Simulation summary

crystal & symmetry & case & method & remark & result \\
\hline
CoP2O6 & P-31m & on the lattice of CoAs2O6 & HSE06 & - & largest spin moment on one atom 2.793 μB \\
MnMg$_2$N$_3$ & P$\bar{1}$, No. 2 & -3% uniaxial strain along [001] & r²SCAN & - & largest spin moment on one atom 1.385 μB \\
GaCrB$_2$O$_6$ & R$\bar{3}$, No. 148 & spins parallel & PBEsol+SOC & - & largest spin moment on one atom 2.802 μB; largest orbital moment on one atom, in size 0.031 μB \\
FeCaOTe & P2$_1$/m, No. 11 & +2% biaxial strain in the (001) plane & PBEsol & - & largest spin moment on one atom 3.135 μB; energy relative to the unstrained cell 5.716 meV/atom; mean in-plane stress, positive in tension 2.353 GPa \\
VPtAl & P63/mmc & spins alternating (10-10) planes & r²SCAN & doubtful & largest spin moment on one atom 2.051 μB \\
RuGe$_3$O$_8$ & Immm, No. 71 & - & LDA & - & largest spin moment on one atom 1.004 μB \\
Al$_2$FeLa$_3$O$_9$ & Cmmm, No. 65 & +1.6% uniaxial strain along [010] & AM05+U & - & largest spin moment on one atom 4.310 μB \\
GaFeI$_6$ & Cm, No. 8 & at 1 GPa & rev-vdW-DF2 & - & largest spin moment on one atom 3.437 μB \\
FeB-type MnB & Pnma & spins up-up-down-down & SOGGA & - & largest spin moment on one atom 1.456 μB \\
iron(II) pyrophosphate & C2/m, No. 12 & -0.5% uniaxial strain along [010] & LDA & - & largest spin moment on one atom 3.588 μB; energy relative to the unstrained cell 0.080 meV/atom; uniaxial stress, positive in tension -0.555 GPa \\
C$_{14}$H$_{26}$NiO$_6$ & P$\bar{1}$, No. 2 & - & rVV10 & - & largest spin moment on one atom 1.597 μB \\
C$_{10}$H$_2$CuF$_{12}$O$_4$ & P$\bar{1}$, No. 2 & at 1 GPa & DD-r2SCANH & - & largest spin moment on one atom 0.809 μB \\